crystal; symmetry; case; method; remark; result
trigonal GaGeO₃; No. 162; -; DFT-HSE06; -; calculated electronic band gap 3.86 eV
stannite-type Cu₂HgGeTe₄; -; -; SevenNet-0 (machine-learned potential); without LO-TO splitting; top zone-centre optical mode 180 cm^-1
tetragonal CoRh₂Pd; No. 119; -; DFT (LDA); -; calculated electronic band gap 0.00 eV
tetragonal MgPt₂In; No. 139; (001)-plane biaxial strain: +3%; DFT-PBEsol; -; V/N 16.6 Å³ per atom